Computed values

Compound  Space group  Method  Remark  Formation energy referenced to the P4/mmm phases of MgHfPd<sub>2</sub> and MgHfNi<sub>2</sub> [meV/atom]
Mg-Hf-Ni-Pd compound Mg<sub>3</sub>Hf<sub>3</sub>NiPd<sub>5</sub>  Cmm2  optB88-vdW  doubtful: it includes the strain energy of another functional's geometry  1.126